1T-CoTe$_2$ was studied in r2SCAN+rVV10, where its rms atomic displacement of cobalt per Cartesian direction at 298 K equals 0.095 Å and its rms atomic displacement of tellurium per Cartesian direction at 298 K equals 0.096 Å.

Within r2SCAN+rVV10, Cl$_3$Zr in C2/m, monoclinic is found to have an rms atomic displacement of zirconium per Cartesian direction at 298 K of 0.117 Å and an rms atomic displacement of chlorine per Cartesian direction at 298 K of 0.139 Å.

Within r²SCAN, CuO$_{10}$Si$_4$Sr in P4/ncc, tetragonal is found to have an rms atomic displacement of strontium per Cartesian direction at 298 K of 0.094 Å, an rms atomic displacement of copper per Cartesian direction at 298 K of 0.082 Å, an rms atomic displacement of silicon per Cartesian direction at 298 K of 0.080 Å and an rms atomic displacement of oxygen per Cartesian direction at 298 K of 0.125 Å.

Within r²SCAN, Cl$_8$Li$_6$Mg Suzuki phase is found to have an rms atomic displacement of lithium per Cartesian direction at 298 K of 0.169 Å, an rms atomic displacement of magnesium per Cartesian direction at 298 K of 0.113 Å and an rms atomic displacement of chlorine per Cartesian direction at 298 K of 0.118 Å.